Computed values

According to ωB97M-V//ωB97X-D3(BJ), the gas-phase dissociation GaH2(hmds) → GaH(hmds) + H (hmds: bis(trimethylsilyl)amido) (remark: not checked against measurements) has a bond cleavage energy at 0 K of 3.38 eV. According to ωB97M-V//ωB97X-D3(BJ), Cr(CO)$_5$(NH$_3$) → Cr(CO)$_5$ + NH$_3$ (gas phase) (remark: not checked against measurements) has a bond cleavage energy at 0 K of 1.14 eV. According to CCSD(T)//ωB97X-D3(BJ), the gas-phase dissociation NiCl2(OMe2) → NiCl(OMe2) + Cl (remark: not checked against measurements) has a bond cleavage energy at 0 K of 3.20 eV. At the r2SCAN-D4//ωB97X-D3(BJ) level, the gas-phase dissociation CrO2H(NMe2) → Cr(O)H(NMe2) + O (remark: not checked against measurements; the double hybrid and the other functionals disagree) shows a bond cleavage energy at 0 K of 5.85 eV. According to B2GP-PLYP-D3(BJ)//ωB97X-D3(BJ), the gas-phase dissociation PMe2(NEtMe) → PMe(NEtMe) + CH3 (remark: not checked against measurements) has a bond cleavage energy at 0 K of 2.86 eV. According to CCSD(T)//ωB97X-D3(BJ), the gas-phase dissociation NbFCl4 → NbCl4 + F (remark: not checked against measurements; some of this molecule's thresholds have a large triples correction) has a bond cleavage energy at 0 K of 4.55 eV. According to CCSD(T)//ωB97X-D3(BJ), the gas-phase dissociation SnCl3(OMe) → SnCl3 + OCH3 (remark: not checked against measurements) has a bond cleavage energy at 0 K of 3.22 eV. According to CCSD(T)//ωB97X-D3(BJ), the gas-phase dissociation Nb(NtBu)Br → NbBr + NtBu (remark: not checked against measurements; a large triples correction) has a bond cleavage energy at 0 K of 5.77 eV. According to CCSD(T)//ωB97X-D3(BJ), cleavage of the Al(NiPr$_2$)–H bond in gas-phase AlH(NiPr$_2$) (remark: not checked against measurements) has a bond cleavage energy at 0 K of 1.75 eV. According to B2GP-PLYP-D3(BJ)//ωB97X-D3(BJ), the gas-phase dissociation ScCl2(OtBu) → ScCl(OtBu) + Cl (remark: not checked against measurements) has a bond cleavage energy at 0 K of 5.28 eV. At the ωB97M-V//ωB97X-D3(BJ) level, the gas-phase dissociation SePhCl → SePh + Cl (remark: not checked against measurements) shows a bond cleavage energy at 0 K of 2.48 eV. At the PBE0-D3(BJ)//ωB97X-D3(BJ) level, the gas-phase dissociation TeMe(NHtBu) → TeMe + NHtBu (remark: not checked against measurements) shows a bond cleavage energy at 0 K of 1.97 eV. At the B2GP-PLYP-D3(BJ)//ωB97X-D3(BJ) level, the gas-phase dissociation WCl5(OtBu) → WCl4(OtBu) + Cl (remark: not checked against measurements) shows a bond cleavage energy at 0 K of 2.51 eV. According to B2GP-PLYP-D3(BJ)//ωB97X-D3(BJ), the gas-phase dissociation Ge(dmae)2 → Ge(dmae) + dmae (dmae: 2-dimethylaminoethoxo) (remark: not checked against measurements) has a bond cleavage energy at 0 K of 4.26 eV. According to r2SCAN-D4//ωB97X-D3(BJ), the gas-phase dissociation V(SiMe3)Cl3 → V(SiMe3)Cl2 + Cl (remark: not checked against measurements) has a bond cleavage energy at 0 K of 3.93 eV. According to CCSD(T)//ωB97X-D3(BJ), the gas-phase dissociation ZrCl4(CO) → ZrCl4 + CO (remark: not checked against measurements) has a bond cleavage energy at 0 K of 0.23 eV.